We ran r²SCAN+rVV10 on a bilayer of MoSiGeN4 (N-Si-N-Mo-N-Ge-N from the bottom) in AbBcBbA BcCaCcB stacking (sites lettered from the bottom, anions in capitals) (remark: not checked against measurements) and found that its Γ-point valence band edge referenced to the upper vacuum level is -5.809 eV, its contribution of layer 1 from the bottom to the valence band maximum is 2 %, its contribution of layer 2 from the bottom to the valence band maximum is 98 %, its energy of the conduction band bottom at K with the top-side vacuum level set to zero is -4.759 eV, its share of the CBM partial charge density in layer 1 from the bottom is 100 % and its share of the CBM partial charge density in layer 2 from the bottom is 0.00 %.

We ran r2SCAN meta-GGA on interstitial N at the threading edge (a-type) dislocation in AlN (space group P63mc) (Burgers vector 1/3⟨11-20⟩, line along [0001], glide plane (1-100), core structure: 4 ring, one defect per 10.0 Å of line) and found that its distance of the lowest-energy site from the dislocation core centre, charge state -1 is 0.3 Å and its excess Voronoi volume of its most stable site in the clean dislocation core, for charge state -1 is 7.8 %.

We ran r²SCAN+rVV10 on a Sb atom (in C2H6NSb; bonded to N, and to O of the surface) of the adsorbed product of the step O-Sb(NMe2)2* + H → O-Sb(NMe2)* + HNMe2 (earlier: Sb(NMe2)3 binds at O-H and loses NMe2 as HNMe2) on low-cristobalite SiO2 (101) facet terminated by single silanols at 4.9/nm² (coverage 0.61 × 10¹⁴ cm⁻²) (remark: the product may have lower forms) and found that its Sb–N bond length is 2.01 Å, its adsorbate–substrate bond distance d(Sb–O) is 2.01 Å and its Δz above the uppermost heavy atom of the adsorbate-free surface is 1.4 Å.

When the reactant complex of the gas-phase reaction MoH2Cp2 + Si(OH)3(Si(OH)3) → MoH(Si(OH)3)Cp2 + SiH(OH)3 (singlet; second reactant: a molecular model of an oxygen vacancy, which is an Si-Si bond; surface modeled: silica) is calculated with PW6B95-D3(BJ)//ωB97X-D3(BJ) (remark: not checked against measurements), the enthalpy change from the free reactants at 298 K is -50.7 kJ mol⁻¹.

We ran r2SCAN meta-GGA on ferroelectric orthorhombic (Pca2_1) Hf0.75Zr0.25O2 with 6.25% uncompensated oxygen vacancies (per O site) (fully relaxed, one Hf24Zr8O60 SQS, uniform shift-across (SA) switching path through Pbcm, O passing through the cation planes) (remark: the same calculation in r2SCAN+rVV10 missed its lab check; real films switch at far lower fields) and found that its intrinsic coercive field for forward switching, from the steepest slope of the energy path is 15.6 MV/cm and its intrinsic coercive field from the maximum slope of the switching path, backward is 14.4 MV/cm.

When a Sc substitutional on Si adjacent to the C self-interstitial in 4H-SiC (space group P6_3mc, #186) (4H polytype, charge 0, spin 1/2, on the quasi-cubic site of Si, about Cs symmetry, nucleus: Si with 4 C at 1.83 to 1.95 Å, 4.6 Å from the atom with the most spin) is calculated with PBEsol on HSE06 geometries (remark: the isotropic part lacks core polarization), the isotropic hyperfine constant a(²⁹Si) is -16.7 MHz and the ²⁹Si dipolar hyperfine coupling T (A∥ = a_iso + 2T) is -1.97 MHz.

We ran ωB97M-V/SMD//B3LYP-D4 with no outer waters on the reaction [Au(C2H3N3)(H2O)]⁺ + C2H3N3 ⇌ [Au(C2H3N3)2]⁺ + H2O in aqueous solution (ligand, in any protonation state: 1,2,4-triazole) (remark: this method missed its lab check; the method's mean absolute error on like measurements is 9.3 log units) and found that its log10 of the complex formation constant at 25 °C is 8.0 and its standard reaction Gibbs energy at 25 °C is -45.6 kJ mol⁻¹.

When the Ar interstitial in Ti2AlC (space group P6_3/mmc, #194) (argon pressure of 1 bar, provided no compound is formed) is calculated with RPBE on rescaled r²SCAN geometries (remark: not checked against measurements), the log10 of the argon solubility (atoms per host atom) at 100 °C is -90.2, the log10 of the argon solubility (atoms per host atom) at 400 °C is -53.3 and the log10 of the argon solubility (atoms per host atom) at 800 °C is -36.2.

When Mg on Hf's site next to Sn on Hf's site in monoclinic HfO2 (space group P21/c) (charge -1, spin 1/2, about C1 symmetry, nucleus: O with 1 Sn at 2.04 Å and 2 Hf at 2.07 to 2.18 Å, 2.72 Å from the atom with the most spin) is calculated with HSE06 hybrid DFT (remark: this charge is never the stable one), the net p-electron spin within the atom's projector augmented-wave sphere is 0.034 electrons.

When Mn solute in TiSi (space group Pnma, #62) (rich limits from the elemental reference phases or the onset of spontaneous vacancy formation, neglecting secondary compound phases) is calculated with PBEsol on r²SCAN geometries (remark: the same calculation in r2SCAN missed its lab check), the equilibrium Ea for Ti-vacancy-assisted diffusion from the ground-state site, Ti-rich is 7.83 eV and the Si-rich equilibrium activation enthalpy of diffusion via V_Ti, with its most stable site as the zero of energy is 4.67 eV.

When the aqueous cleavage of the Si-Ge bond of Si(OH)2F-GeH3 (a cluster model of SiGe) by F⁻ (3 further explicit waters, etchant at 1 mol/L, associative path) is calculated with ωB97M-V/C-PCM//B3LYP-D4 (remark: this method missed its lab check; the change with temperature is unreliable; ωB97M-V's barriers for Ge and SiGe are far above those from measured etch rates), the log10 of the per-bond transition state theory rate in s⁻¹ at 80 °C in 1 M etchant is 8.6.

We ran binary-encounter-Bethe (BEB) theory on Hartree-Fock orbitals with an ωB97M-V threshold on gaseous Cr(CO)4(N2) (name: tetracarbonyl(dinitrogen)chromium) (remark: not checked against measurements; its ionization threshold is unsure) and found that its electron collisional ionisation rate coefficient in a Maxwellian plasma with kT_e = 2 eV is 4.8e-16 m³/s, its electron collisional ionisation rate coefficient in a Maxwellian plasma with kT_e = 3 eV is 2.8e-15 m³/s, its electron collisional ionisation rate coefficient in a Maxwellian plasma with kT_e = 5 eV is 1.6e-14 m³/s and its electron collisional ionisation rate coefficient in a Maxwellian plasma with kT_e = 10 eV is 8.8e-14 m³/s.